{"compound": "Zn₅S₂Se₂Te", "space_group": "Imm2", "system": "(010) surface, 6.0 Å film", "method": "PBEsol", "mean distance to the nearest neighbour [Å]": 2.359, "shortest distance between two atoms [Å]": 2.274}
{"compound": "Al₂NiCo", "space_group": "P4/mmm", "system": "(110) surface, 8.0 Å film", "method": "PBEsol", "mean distance to the nearest neighbour [Å]": 2.423, "distance between the film's outermost nuclei [Å]": 6.220, "shortest distance between two atoms [Å]": 2.379}
{"compound": "Ga₂In₃Sb₅", "space_group": "C2", "system": "(100) surface, 10.1 Å film", "method": "PBEsol", "mean distance to the nearest neighbour [Å]": 2.780, "distance between the film's outermost nuclei [Å]": 8.983, "shortest distance between two atoms [Å]": 2.681}
{"compound": "orthorhombic SnAg₃", "system": "(100) surface, 4.9 Å film", "method": "PBE", "mean distance to the nearest neighbour [Å]": 2.984, "distance between the film's outermost nuclei [Å]": 2.584, "shortest distance between two atoms [Å]": 2.978}
{"compound": "Si₂CGe", "space_group": "P3m1", "system": "(112̄0) surface, 3.5 Å film", "method": "PBE", "mean distance to the nearest neighbour [Å]": 1.933, "distance between the film's outermost nuclei [Å]": 2.874, "shortest distance between two atoms [Å]": 1.778}
{"compound": "Nb₄CNS₂", "space_group": "P3̄m1", "system": "(112̄0) surface, 6.6 Å film", "method": "PBE", "mean distance to the nearest neighbour [Å]": 2.224, "distance between the film's outermost nuclei [Å]": 5.473, "shortest distance between two atoms [Å]": 2.053}
{"compound": "Pb₂TeSe", "space_group": "Pmc2₁", "system": "(110) surface, 12.9 Å film", "method": "PBEsol", "mean distance to the nearest neighbour [Å]": 2.949, "distance between the film's outermost nuclei [Å]": 9.775, "shortest distance between two atoms [Å]": 2.842}
{"compound": "ZnNaP", "space_group": "P4/nmm", "system": "(100) surface, 8.0 Å film", "method": "PBEsol", "mean distance to the nearest neighbour [Å]": 2.560, "distance between the film's outermost nuclei [Å]": 6.006, "shortest distance between two atoms [Å]": 2.308}